Calculated properties

Compound & Space group & Case & Method & Remark & E$_{surf}$ [J/m^2] & expt. \\
\hline
intermetallic Ti$_{2}$Cr & I4/mmm, no. 139 & (101) facet, 14.5 Å thick film & r2SCAN+rVV10 & - & 2.7 & - \\
YbNi$_{2}$Si$_{2}$ (ytterbium nickel silicide) & I4/mmm, no. 139 & (100) facet, 7.8 Å thick film & r²SCAN & doubtful & 1.7 & - \\
RhSnTe (rhodium tin telluride) & P2$_{1}$/c, no. 14 & (110) facet, 8.8 Å thick film & PET-OMAD-S+D3(BJ) (machine-learned potential) & - & 1.7 & - \\
ScInAlN$_{3}$ (scandium indium aluminum nitride) & C2/c, no. 15 & (010) facet, 14.0 Å thick film & rev-vdW-DF2 & doubtful: it includes the strain energy of another functional's geometry & 2.2 & - \\
intermetallic MoRh$_{2}$Co & I4/mmm, no. 139 & (100) facet, 5.6 Å thick film & r2SCAN+rVV10 & doubtful: it includes the strain energy of another functional's geometry & 3.3 & - \\
HfZrSbAs & P$\bar{3}$m1, no. 164 & (11$\bar{2}$0) facet, 7.7 Å thick film & PET-MAD-S 1.6 (machine-learned potential) & - & 1.5 & - \\
Sr2PtZn & P21/m & (100) surface, 5.8 Å film & N12 & doubtful: it includes the strain energy of another functional's geometry & 0.5 & - \\
Ni2Zn2Ge & P-3m1 & (10-10) surface, 13.6 Å film & r²SCAN & - & 1.7 & - \\
Hf2N & P-3m1 & (10-10) surface, 13.9 Å film & r2SCAN+SOC & - & 2.8 & - \\
TiAuAl & F-43m & (110) surface, 10.7 Å film & DFT-LDA & doubtful: it includes the strain energy of another functional's geometry & 2.2 & - \\
intermetallic Co$_{2}$Cu$_{5}$ & I4/mmm, no. 139 & (110) facet, 8.8 Å thick film & MEAM (force field) & - & 1.6 & - \\
Cd$_{2}$HgSe$_{2}$Te & Imm2, no. 44 & (010) facet, 11.1 Å thick film & PET-OMAD-S (machine-learned potential) & - & 0.3 & - \\
KSnH (potassium tin hydride) & Ama2, no. 40 & (100) facet, 14.0 Å thick film & r²SCAN & - & 0.5 & - \\
SC16 GaAs & Pa-3 & (001) surface, 3.5 Å film & r²SCAN & - & 0.3 & GaAs (zinc-blende, F-43m): surface energy 0.86 J/m² ((110) face) \\
Ni2SeTe2 & P-1 & (001) surface, 14.9 Å film & HSEsol & doubtful: it includes the strain energy of another functional's geometry & 0.2 & - \\
Pb$_{3}$Zn$_{2}$S$_{5}$ (lead zinc sulfide) & C2/m, no. 12 & (010) facet, 6.1 Å thick film & GGA-PBEsol & - & 0.4 & - \\
MgHg2SSe2 & Cmc21 & (110) surface, 12.6 Å film & r²SCAN & - & 0.3 & - \\
intermetallic AgCuZn$_{2}$ & R$\bar{3}$m, no. 166 & (11$\bar{2}$0) facet, 5.5 Å thick film & vdW-DF-C09 & doubtful: it includes the strain energy of another functional's geometry & 1.7 & - \\
intermetallic SrPt$_{2}$In$_{2}$ & C2/m, no. 12 & (010) facet, 8.8 Å thick film & r²SCAN & - & 1.0 & - \\
intermetallic CaZn & Pm$\bar{3}$m, no. 221 & (110) facet, 15.3 Å thick film & r2SCAN+rVV10 & - & 0.8 & - \\
FeCuO & P4/nmm & (110) surface, 8.0 Å film & r²SCAN & not the ground state; doubtful: it includes the strain energy of another functional's geometry & 0.5 & - \\
Rb$_{2}$Cu$_{2}$ZrS$_{4}$ (rubidium copper zirconium sulfide) & C2/m, no. 12 & (010) facet, 7.6 Å thick film & HSE & - & 0.4 & - \\
EuC$_{2}$ (europium carbide) & I4/mmm, no. 139 & (100) facet, 3.8 Å thick film & HSE & doubtful: it includes the strain energy of another functional's geometry & 0.7 & - \\
BaAg3Sb2 & C2/m & (100) surface, 7.9 Å film & HISS & doubtful: it includes the strain energy of another functional's geometry & 0.7 & - \\